DFT results

With PBEsol, we obtain for Y2NiP (space group Amm2) a DOS near E$_F$ (about ±0.2 eV) of 0.865 states/eV per atom, a ⟨v$_F$⟩ of 2.214 10⁵ m/s, a modulus of rigidity (Hill average) of 55.89 GPa, an E$_{Hill}$ of 140.4 GPa, an intraband plasma frequency ω$_p$ (isotropic average) of 2.693 eV and a bulk resistivity × MFP, directional mean of 19.67 10⁻¹⁶ Ω m².
With SCAN, we obtain for VMnFeSn intermetallic (space group F-43m) (keeping the TaMnFeSn lattice) (remark: doubtful) a DOS near E$_F$ (about ±0.2 eV) of 0.870 states/eV per atom, a ⟨v$_F$⟩ of 2.270 10⁵ m/s, a spin polarisation near the Fermi level of -56.02 % and a largest local spin magnetic moment μ$_{spin}$ of 3.159 μ_B.